Simulation summary

formula; symmetry; system; method; remark; result
clean (010)-oriented NiSi surface (Pnma convention, b shorter than a and c); -; C atom (bonded to H and 2 C, and to Si of the surface) of intact adsorbed Pt(MeCp)Me3, coverage 0.89 × 10¹⁴ cm⁻²; PBEsol ΔSCF on r2SCAN+rVV10 geometries; "its lab check passed, but had no case like this; the thin slab distorts; the surface is metastable, as it has a lower form; partly dissociated, with a bond stretched by over 18%; at best metastable, as a reacted form is lower"; EB(C 1s) (EF = 0, calibrated to one experimental line) 284.53 eV
wurtzite CoO(0001) with 5.7 bridging OH per nm² (a model of cobalt's native oxide); -; reaction O-H* + RuCp2 → O-Ru(C5H5)* + CpH (RuCp2 = bis(cyclopentadienyl)ruthenium), 1.40 nm² cell, gas at 10 Pa; transition-state theory on r2SCAN+rVV10; "this method missed its lab check on sticking probabilities; with estimated vibrations"; "log10 A (s⁻¹), reaction from the adsorbed state, 250 °C 12.9; common logarithm of the forward reaction rate coefficient (per second, from the adsorbed state) at 250 °C -3.6"
•Si≡N3 defect near the interface of Si₃N₄ on polar-face Al₀.₂₅Ga₀.₇₅N; -; 5.1 Å into the amorphous Si3N4 from interface 2, the N face, (000-1), of Al0.25Ga0.75N against Si3N4, total charge 0, reaction: Si• + HF → Si-F + H; HISS; "one path at one site in one model; the start was held apart, and is no minimum; the path dips below its start; not checked against measurements"; energy change from the isolated neutral dangling bond and gaseous HF to the initial state -0.11 eV
o-hafnium oxide; Pca2₁, no. 29; Ti substitutional on Hf (Ti(Hf)), net magnetization 0 μB (q = 0), 1 μB (q = -1); HSE06 hybrid DFT; such energies were too low in their lab check; "Eem for electron capture at q = 0 (vertical, if radiative) 1.25 eV; Franck-Condon photoionization energy for electron release from charge -1 3.43 eV; vertical emission energy for recombination of a valence band hole with the defect in charge state -1 2.66 eV; vertical excitation energy from the VBM to the defect level, initial charge state 0 4.84 eV"
amorphous form of InGaZnO₄; -; "In atom (with a share of the trapped electrons; neighbours O at 2.20, 2.25, 2.26 and 2.35 Å; nearest metal Zn at 2.76 Å; 1.75 Å from the defect) at an O vacancy (charge 0; the missing O was bonded to 1 In, 1 Ga and 1 Zn; nearest metals In at 1.8 Å, Zn at 1.9 Å, Ga at 2.3 Å, In at 2.9 Å and In at 3.5 Å)"; r2SCAN meta-GGA; "not checked against measurements; a learned potential made the glass; with the core hole its sign may differ"; "ΔEB(In 1s, initial state) with respect to the pristine-film In average 0.56 eV; initial-state In 1s core-level binding energy shift relative to the same atom in the defect-free structure 0.09 eV"
bare Ru(0001) slab; -; "HfCl4 adsorbed on a full inhibitor layer of 3-hexyne (bound by hexyne → C6H9* + ½ H2; 3.2 per nm²), less one molecule per cell,, surface cell area 1.57 nm²"; r2SCAN+rVV10; "not checked against measurements; it binds more strongly between the inhibitors"; molecular E_ads, negative for exothermic adsorption -0.44 eV
anatase TiO2; I41/amd; interstitial Cu, in the lowest form on its migration path; HSE06 hybrid DFT; not checked against measurements; "relaxation volume ΔV_rel of the +2 charge state, Fermi energy at the valence band edge 7.6 Å^3; Ω_rel for q = +2 with EF at the conduction-band minimum 7.2 Å^3"
H-decorated O vacancy near the interface of amorphous Al₂O₃ on amorphous InGa₃Zn₂O₈; -; z = 4.9 Å into amorphous InGa₃Zn₂O₈, with z = 0 at interface 1; HSE06 hybrid DFT; one site in one model; "net spin moment of the cell at charge +1 0.00 Bohr magnetons; closest-neighbor bond length of the H atom, to In, charge state +1 1.769 Å; Q(H) from IAO analysis, charge state +1 -0.21 e"
gaseous MoCl3(NEt2); -; name: trichloro(diethylamido)molybdenum; binary-encounter-Bethe (BEB) theory on Hartree-Fock orbitals with an ωB97M-V threshold; "not checked against measurements; Hartree-Fock's electronic state may differ from DFT's"; "Maxwellian electron-impact ionization rate coefficient at Te = 2 eV 4.8e-16 m³/s; Maxwellian electron-impact ionization rate coefficient at Te = 3 eV 4.1e-15 m³/s; Maxwellian electron-impact ionization rate coefficient at Te = 5 eV 2.9e-14 m³/s; Maxwellian electron-impact ionization rate coefficient at Te = 10 eV 1.6e-13 m³/s"
three-step thermal ALD of PtSi (Pt(CH₂CHCH₂)₂/Si₂Cl₆/H₂) on the Si termination of PtSi(011) (axis convention b < a < c); -; doses: 10 Pa for 2 s then 100 Pa for 10 s then 100 Pa for 10 s, with 5 s purges; a mean-field microkinetic model on r2SCAN+rVV10//rev-vdW-DF2 (worse than guessing on published processes); "this model missed its lab check; growth from the precursor alone may be false; the model has no sink for the precursor's carbon, so any that stays limits growth; saturation is unsure, as dense layers rebuild the surface; no growth of PtSi, with solid C favoured; that may be false, as this functional puts deposition too far uphill"; "net Pt deposition per ALD cycle at 100 °C 0.00 atoms/nm²; net Si deposition per ALD cycle at 100 °C 0.00 atoms/nm²"
Al(111) (clean surface); -; "F atom (in F5Mo; bonded to Mo) of the adsorbed product of the step MoF6 → MoF5* + F*, coverage 0.91 × 10¹⁴ cm⁻²"; r2SCAN on r2SCAN+rVV10 geometries; the product may have lower forms; ground-state partial charge on F from Bader analysis -0.62 e
free pair of neutral manganese and bromine atoms; -; energies in the center-of-mass system, classical scattering by the repulsive branch of the lowest state identified; scalar-relativistic MP2; "not checked against measurements; less sure, as one determinant describes the pair poorly"; "σMT(E = 100 eV) 3.82 Å²; σMT(E = 300 eV) 2.37 Å²; σMT(E = 1000 eV) 1.26 Å²"
missing oxygen atom in amorphous In-Ga-Zn oxide with In, Ga and Zn in the atomic ratio 1:1:2; -; Fermi level at the conduction band edge, relative to ½O₂; HISS; "a learned potential made the glass; not checked against measurements"; "inter-sample standard deviation of the defect formation energy at its most stable site, charge +2 0.32 eV; inter-sample standard deviation of the defect formation energy at its most stable site, charge 0 0.15 eV"
amorphous In-Ga-Zn oxide (In:Ga:Zn = 1:3:2); -; "O atom (bonded to 2 Ga and 1 Zn; 3.60 Å from the defect) at interstitial H (charge +1; as a hydroxyl; nearest metals Ga at 2.4 Å, Ga at 2.5 Å, Ga at 2.5 Å, Ga at 2.7 Å and In at 3.2 Å)"; HSE06 on r2SCAN geometries; "such values missed their lab check; a learned potential made the glass"; nuclear quadrupole coupling constant C_Q of ¹⁷O 4.23 MHz
C; Fd-3m; N on C's site, neutral, 1 unpaired electron, 1e20 defects/cm³; HSE06 (partly with r2SCAN force constants) + T-matrix and Boltzmann transport; "the same calculation in r2SCAN missed its lab check; leaves out scattering by the defect's spin or reorientation; from a small supercell, whose images affect the defect strongly"; "lattice thermal conductivity κL at 300 K for a boundary mean free path of 20 nm 70.5 W m⁻¹ K⁻¹; lattice thermal conductivity κL at 300 K for a boundary mean free path of 100 nm 224 W m⁻¹ K⁻¹; lattice thermal conductivity κL at 300 K for a boundary mean free path of 1000 nm 586 W m⁻¹ K⁻¹"
Mg_Al at the Σ5 (310)[001] STGB of CsCl-type NiAl; -; ground-state solute position, one solute per 0.78 nm² of boundary; r2SCAN meta-GGA; -; "distance from the Mg solute to the nearest Ni atom 2.67 Å; distance from the Mg solute to the nearest Al atom 2.88 Å; V_Voronoi of the Mg solute 14.7 Å^3"